Within RPBE on rescaled rev-vdW-DF2 geometries, W in place of one Ir atom 4.6 Å below the stepped Ir(211) surface (remark: the same calculation in rev-vdW-DF2 missed its lab check on pure metals) is found to have an E$_{sub}$ (W replacing Ir, solid W and Ir as references) of -1.05 eV.

a single Rh-for-Ti substitution 4.7 Å under the terminating Si plane of C54 TiSi$_2$(111) (a < b < c setting) was studied in r²SCAN+rVV10 on rescaled rev-vdW-DF2 geometries (remark: the same calculation in rev-vdW-DF2 missed its lab check on pure metals; the clean surface is partly reconstructed), where its E$_{sub}$ (Rh replacing Ti, solid Rh and Ti as references) equals 0.87 eV.

Within BEEF-vdW on rescaled rev-vdW-DF2 geometries, substitutional B at the Mo site 1.1 Å below the Si-terminated (112) surface of tetragonal MoSi$_2$ (B moves off-site on relaxation) (remark: the same calculation in rev-vdW-DF2 missed its lab check on pure metals; metastable, as a structure with a displaced host atom lies lower) is found to have a substitution energy E$_{sub}$ with BH$_3$ gas minus 3/2 H$_2$ as the B reservoir and solid Mo as the Mo reservoir of 3.12 eV.

O in place of one Si atom 3.2 Å below the Si-terminated Mo3Si(110) surface (O relaxes off the site) was studied in rev-vdW-DF2 (remark: this method missed its lab check on pure metals), where its formation energy of substitutional O on the Si site relative to H$_2$O(g) − H$_2$(g) and Si(s) equals 3.78 eV.

Within rev-vdW-DF2, a single Ag-for-Ni substitution 4.0 Å under the mixed Ni–Si termination of NiSi(111) (lattice constants ordered b < a < c) (remark: this method missed its lab check on pure metals) is found to have a formation energy of substitutional Ag on the Ni site, referenced to solid Ag and ferromagnetic solid Ni of 2.30 eV.

Within BEEF-vdW on rescaled rev-vdW-DF2 geometries, B substituting for one Ru atom at a depth of 0.7 Å in Ru(10$\bar{1}$0) (remark: the same calculation in rev-vdW-DF2 missed its lab check on pure metals) is found to have a substitution energy E$_{sub}$ with BH$_3$ gas minus 3/2 H$_2$ as the B reservoir and solid Ru as the Ru reservoir of -0.11 eV and a segregation energy relative to the equivalent site 4.6 Å below the surface (negative if this site is favored) of -1.20 eV.

Within r²SCAN+rVV10 on rescaled rev-vdW-DF2 geometries, S substituting for one Rh atom at a depth of 4.3 Å in Rh(111) (remark: the same calculation in rev-vdW-DF2 missed its lab check on pure metals; the slab may have a lower magnetic state) is found to have a formation energy of substitutional S on the Rh site relative to H$_2$S(g) − H$_2$(g) and Rh(s) of 1.18 eV.

Within RPBE on rescaled rev-vdW-DF2 geometries, Si substituting for one W atom at a depth of 4.4 Å in W(110) (remark: the same calculation in rev-vdW-DF2 missed its lab check on pure metals) is found to have an E$_{sub}$ (Si replacing W, solid Si and W as references) of 0.51 eV.